Janus SnSSe (P3m1), neutral Sn-on-Se antisite, 27-atom cell, from the pure elements; PBE+D3(BJ); defect formation energy: 1.51 eV
PtSSe (#11), V(Pt)[0] defect, simulation box of 24 atoms; PBE+D3(BJ) (remark: doubtful: the average over energy may be far from the value at the Fermi level itself, and can even change the other way); density of states within about 0.4 eV of the Fermi level: 0.313 states/eV per atom
nickel germanide NiGe, thin (001)-oriented layer, thickness ~9 Å, Al replacing the outermost Ge atoms; DFT (PBE); work function: 4.03 eV
LiPdO₆Cl (#149), Pdᵢ[0] defect, simulation box of 27 atoms; DFT (PBE); largest shift of a host atom: 0.520 Å